DFT results

Cu₄In₃AlO₈ (space group C2/m), neutral interstitial O (Oᵢ), supercell size: 32 atoms / r²SCAN / maximum host-atom displacement: 0.343 Å
CuAg₃Al₃ (space group R3) / PET-MAD-S 1.6 (machine-learned potential) / Debye temperature from elastic constants: 260.1 K